{"formula": "Pt₃La", "sg": "P6₃/mmc, No. 194", "xc": "DFT (r2SCAN)", "density [g/cm³]": 15.73, "energy above competing phases [meV/atom]": 187, "cohesive energy [eV/atom]": 6.08, "states at Fermi level [per eV per atom]": 0.84}
{"formula": "SrLi₂SiS₄", "sg": "I4̄2m, No. 121", "xc": "DFT (r2SCAN)", "density [g/cm³]": 2.61, "energy above competing phases [meV/atom]": -25, "cohesive energy [eV/atom]": 4.26, "lab value": "density = 2.661 g/cm³ (tetragonal, X-ray density)"}